First-principles data

HSE06+D3(BJ) run on ScAs3Te6 (space group R3m, No. 160) (remark: without LO-TO splitting) finished: highest optical phonon frequency at Γ = 276 cm^-1
HSE06 run on PtSe (space group R3m, No. 160) (remark: without LO-TO splitting) finished: highest optical phonon frequency at Γ = 242 cm^-1
PBEsol run on CsKRb2Mg4Sb4 (space group I4mm, No. 107) (remark: without LO-TO splitting) finished: highest optical phonon frequency at Γ = 261 cm^-1
rVV10 run on TiWS2Te2 (space group P-6m2, No. 187), +2% [11-20] uniaxial strain (remark: without LO-TO splitting) finished: highest optical phonon frequency at Γ = 340 cm^-1